Simulation summary

DFT-PBE run on BiSbSeTe2, Cl substituting for Se in a sheet, 1 in 4 finished: workfunction = 4.08 eV
DFT-PBEsol run on Au, (111) film, about 7 Å thick, with Pt for the outermost Au (remark: doubtful) finished: workfunction = 6.02 eV
DFT-PBE run on Hf [P6/mmm], (0001) surface, 7.1 Å film finished: workfunction = 3.21 eV [expt.: Hf (P63/mmc): work function 3.9 eV (commercially pure, 0.2-3% Zr)]
DFT-PBEsol run on Pt4InSb [C2/m, monoclinic], (010) slab, 5.9 Å film finished: workfunction = 4.87 eV